1. bismuth arsenide, (100)-oriented slab, about 11 Å thick, with Sb for the outermost As: r²SCAN (remark: doubtful) density of states within about 0.2 eV of the Fermi level 0.085 states/eV per atom